Computed values

With DFT-PBEsol, we obtain for Mg$_2$YCu$_2$Ge$_2$ (R-3m) a density of states within about 0.4 eV of the Fermi level of 0.205 states/eV per atom.
With DFT-r2SCAN, we obtain for the (101) surface of Ti3Co5Al2 (P4/mmm) (11.4 Å film) (remark: doubtful) a magnetic moment of 0.3 μB/atom.
With DFT-HSE06, we obtain for the (110) facet of TiRhAs (F-43m) (10.3 Å film) a calculated smallest direct gap of 0.546 eV.
Calculations on the (10-10) surface of Y2ZrN3 (P-3m1) (5.8 Å film) with DFT-HSE06 yield a work function of 3.3 eV.